Simulation summary

A Ga atom (bonded to 5 O at 1.86 to 2.11 Å) in InGaZnO4 in the amorphous phase (defect-free, melt-quenched sample 1) was studied in r2SCAN with semicore states (remark: such values missed their lab check; a learned potential made the glass), where its quadrupole coupling C_Q of ⁷¹Ga equals -29.0 MHz.